Simulation summary

## Cu in Fm-3m, adsorbed atomic Br on the (111) surface, unreconstructed, with the A step (close-packed, with a square microfacet), on the vicinal (557) surface with terraces 12.4 Å wide, one Br per 7.6 Å of step, with Br at the step, bonded to 2 Cu of the step's edge
DFT (PBEsol) results
remark: not checked against measurements
energy relative to its best terrace site: -0.24 eV

## TiN (titanium mononitride) in Fm-3m, #225, Cu adatom on the (100) surface, unreconstructed vicinal (501) surface, steps along [010], terrace width 10.5 Å, one Cu per 8.4 Å of step length, Cu at a mid-terrace site coordinated to 2 terrace Ti
DFT (PBEsol) results
remark: not checked against measurements
energy relative to its best terrace site: 0.03 eV

## W (tungsten) in Im-3m, #229, N adatom on the (110) surface, unreconstructed vicinal (5 4 -1) surface, steps along [1-11], terrace width 11.6 Å, one N per 8.2 Å of step length, N at a step site, bound to 2 step-edge and 1 terrace W atoms
RPBE on rescaled PBEsol geometries results
remark: not checked against measurements
energy relative to its best terrace site: 0.05 eV

## Al (aluminum) in Fm-3m, #225, Cl adatom on the (111) surface, unreconstructed vicinal (332), close-packed B-type steps (triangular microfacet), terrace width 13.1 Å, one Cl per 8.5 Å of step length, Cl at a step site bound to 2 step-edge Al
r2SCAN+rVV10 on rescaled PBEsol geometries results
remark: not checked against measurements
energy relative to its best terrace site: -0.30 eV

## Co (cobalt) in Fm-3m, #225, O adatom on the (111) surface, vicinal (332) face without reconstruction, 11.3 Å terraces separated by close-packed B ledges (triangular microfacets), one O per 7.3 Å of ledge, occupying an fcc hollow at the centre of the terrace and bonding to 3 terrace Co
DFT (PBEsol) results
remark: not checked against measurements
energy relative to its best terrace site: 0.08 eV